| crystal | space group | case | functional | net spin moment [μ_B/atom] |
|---|---|---|---|---|
| MoTlOCl4 | C2 | -0.75% biaxial strain in the (100) plane | rVV10 | 0.14 |
| Hf3MnO | Pm-3m, #221 | - | revTPSS | 0.53 |